Computed values

[r2SCAN meta-GGA] cubic PbPd3(111) slab (space group Pm-3m, no. 221): work function = 4.53 eV
[r2SCAN+rVV10] ScMgAu2 (space group Fm-3m), (110) surface: work function = 3.90 eV
[r2SCAN meta-GGA] orthorhombic AgHg(100) slab (space group Pmma, no. 51): work function = 4.37 eV
[r2SCAN meta-GGA] tetragonal Ru2SbZr(112) slab (space group I4/mmm, no. 139): work function = 3.89 eV
[r2SCAN+rVV10] monoclinic La4Sb8Sn3(100) slab (space group C2/m, no. 12): work function = 4.60 eV
[GGA-PBE] orthorhombic BaGeLi2(010) slab (space group Pmmn, no. 59): work function = 2.53 eV
[r2SCAN meta-GGA] CuZnS2 (space group P3m1), (11-20) surface: work function = 5.98 eV
[GGA-PBE] hexagonal Cu2Sr(11-20) slab (space group P6/mmm, no. 191): work function = 3.12 eV
[GGA-PBE] AuCu3-type In3Y(111) slab (space group Pm-3m, no. 221): work function = 3.91 eV
[r2SCAN meta-GGA] rhombohedral N2OsRe4Ti(0001) slab (space group R-3m, no. 166): work function = 3.97 eV
[r2SCAN+rVV10] tetragonal LaNi2Si2(103) slab (space group I4/mmm, no. 139), no spin: work function = 3.70 eV
[GGA-PBE] hexagonal AuCaSb(0001) slab (space group P63/mmc, no. 194): work function = 2.11 eV